[r²SCAN+rVV10] triclinic BaBS3 [No. 1]: elastic stiffness constant C45 = 0.5 GPa, elastic stiffness constant C46 = -3.0 GPa, elastic stiffness constant C56 = 6.4 GPa
[r²SCAN+rVV10] monoclinic C17H17NO [No. 4]: avg. Bader vol. (C) = 10.6 Å^3, avg. Bader vol. (H) = 6.4 Å^3, avg. Bader vol. (O) = 16.5 Å^3, avg. Bader vol. (N) = 14.2 Å^3
[DFT (r2SCAN)] orthorhombic Na15SnGe8P [No. 63]: formation energy relative to the convex hull = 0.0 meV atom⁻¹, atomisation energy per atom = 2.41 eV/atom, ρ_calc = 2.87 g/cm3, ΔEf with SOC = -0.261 eV/atom
[r²SCAN+rVV10] monoclinic C13H18BrClO3 [No. 4]: mean Bader charge on carbon atoms = 0.24 e, mean Bader charge on hydrogen atoms = 0.05 e, mean Bader charge on oxygen atoms = -1.16 e, mean Bader charge on bromine atoms = -0.19 e, mean Bader charge on chlorine atoms = -0.33 e
[DFT (r2SCAN)] tetragonal Ti2MnGe2 [No. 127]: mean atomic volume = 16 Å^3/atom
[DFT (r2SCAN)] orthorhombic GdCuSnSe2S [No. 63]: heat of formation = -1.1 eV/atom
[DFT (r2SCAN)] Li17Ag3Sn6 [P31m]: D(EF) with spin-orbit interaction = 0.25 per eV per atom
[DFT (r2SCAN)] tetragonal FeRh4Zn2Sn [No. 123]: mean atomic volume = 14 Å^3/atom
[r²SCAN+U+rVV10] monoclinic CoBrF [No. 12]: me* along b = 8.3 mₑ
[hybrid DFT (HSE06)] K3FeTe2O9 [P-3m1]: calculated minimum direct band gap = 0.93 eV
[DFT (r2SCAN)] orthorhombic Zr3AuC [No. 63]: ratio of absorption cross-section to particle volume for a small sphere suspended in water at wavelengths of 400 to 700 nm = 19 μm²/μm³, ratio of absorption cross-section to particle volume for a small sphere suspended in water at wavelengths of 700 to 1350 nm = 5.1 μm²/μm³
[r²SCAN+rVV10] monoclinic CsK3Cu2As2 [No. 6]: calculated minimum direct band gap = 1.07 eV
[r²SCAN+rVV10] C20H24N6NiO4 [P-1]: hole effective mass mh* at 12° from the (001) normal = 21 mₑ, hole effective mass at 2° from the b axis = 44 mₑ
[hybrid DFT (HSE06)] As2S5 [Fdd2]: calculated minimum direct band gap = 3.10 eV, calculated Eg^SOC = 2.98 eV; vs measured: As2S5 (amorphous): optical gap = 2.2 eV (optical absorption edge)
[DFT (r2SCAN)] Rb2IrBr2F4 [I4/mmm]: effective mass of holes in the a–b plane = 3.4 mₑ, mh* (∥ c) = 1.8 mₑ
[DFT (r2SCAN)] tetragonal Ca2MnPd4Ge3 [No. 115]: bulk modulus K = 98 GPa
[DFT (r2SCAN)] cubic Sc6Au2ON [No. 225]: occupation n_2p per N atom = 4.2, occupied N 2p band center relative to the Fermi level = -4.42 eV
[DFT (r2SCAN)] orthorhombic Ni5RhZn6 [No. 65]: R(450 nm) = 49 %, R(550 nm) = 59 %, R(633 nm) = 61 %, R(650 nm) = 61 %
[hybrid DFT (HSE06)] monoclinic C8H8S4 [No. 14]: calculated minimum direct band gap = 2.64 eV, calculated Eg^SOC = 2.64 eV
[DFT (r2SCAN)] tetragonal Fe4Pt5Al [No. 123]: bare intraband plasma frequency ħω_p = 5.91 eV, minimum principal-axis bare plasma energy ħω_p,min = 5.54 eV, lowest-energy plasmon = 22.21 eV, solar absorptance αs (opaque) = 38 %, light transmittance τv of a 10 nm layer = 18 %, width of the hyperbolic region = 0.00 eV
[DFT (r2SCAN)] orthorhombic Y3Pt2Au [No. 65]: R(450 nm) = 31 %, R(550 nm) = 42 %, R(633 nm) = 43 %, R(650 nm) = 44 %
[DFT (r2SCAN)] orthorhombic Fe2IrPt2 [No. 71]: magnetization M = 0.0 μB per atom
[DFT (r2SCAN)] monoclinic YZrCu [No. 12]: occupation n_4d per Y atom = 2.2, occupied Y 4d band center relative to the Fermi level = -1.67 eV, occupation n_4d per Zr atom = 3.2, occupied Zr 4d band center relative to the Fermi level = -1.25 eV, occupation n_3d per Cu atom = 9.7, occupied Cu 3d band center relative to the Fermi level = -3.41 eV
[r²SCAN+rVV10] CoFeSe4 [P2/m]: magnetization M = 0.0 μB per atom
[DFT (r2SCAN)] tetragonal BaRh2GeAs [No. 107]: unsigned quadrupole coupling constant (QCC) of As = 22.4 MHz, highest pure quadrupole resonance frequency of arsenic = 11.2 MHz
[DFT (r2SCAN)] orthorhombic BaCaPdSi3 [No. 69]: unsigned quadrupole coupling constant (QCC) of Ca = 0.941 MHz, highest pure quadrupole resonance frequency of calcium = 0.194 MHz, main component Vzz of the EFG tensor at Pd = 17.0 ×10²¹ V/m², asymmetry parameter of the electric field gradient at Pd = 0.05, unsigned quadrupole coupling constant (QCC) of Pd = 271 MHz, highest pure quadrupole resonance frequency of palladium = 81.1 MHz
[DFT (r2SCAN)] ZrRhIrSn [I-4m2]: main component Vzz of the EFG tensor at Zr = -3.03 ×10²¹ V/m², asymmetry parameter of the electric field gradient at Zr = 0.00, unsigned quadrupole coupling constant (QCC) of Zr = 12.9 MHz, highest pure quadrupole resonance frequency of zirconium = 3.87 MHz, main component Vzz of the EFG tensor at Rh = -5.28 ×10²¹ V/m², asymmetry parameter of the electric field gradient at Rh = 0.00
[DFT (r2SCAN)] trigonal Nb3V8Mo [No. 156]: density of electronic states at εF = 0.63 per eV per atom
[DFT (r2SCAN)] tetragonal LaRhH2 [No. 123]: main component Vzz of the EFG tensor at La = -3.11 ×10²¹ V/m², asymmetry parameter of the electric field gradient at La = 0.00, unsigned quadrupole coupling constant (QCC) of La = 15.5 MHz, highest pure quadrupole resonance frequency of lanthanum = 3.32 MHz, main component Vzz of the EFG tensor at Rh = 7.42 ×10²¹ V/m², asymmetry parameter of the electric field gradient at Rh = 0.00
[r²SCAN+U shifted to the HSE06 gap] triclinic MgCo4(P2O7)4 [No. 1]: refractive index at 589 nm for light polarized at 44° to a = 2.18, refractive index at 589 nm in a direction 46° from the b axis = 2.36, 589 nm refractive index for polarization 23° off the c-axis = 2.64
[r²SCAN+rVV10] triclinic KAg2CuCl6 [No. 1]: distance between the nearest copper and chlorine atoms = 2.23 Å, distance between the nearest silver and chlorine atoms = 2.45 Å, distance between the nearest potassium and chlorine atoms = 3.03 Å
[DFT (r2SCAN)] orthorhombic HfPtCu [No. 63]: shear modulus of elasticity = 68.1 GPa, Young's modulus (Y) = 182 GPa, Poisson's coefficient ν = 0.33, ρ_calc = 14.7 g/cm3, bulk modulus B = 183 GPa, universal anisotropy index A^U = 0.14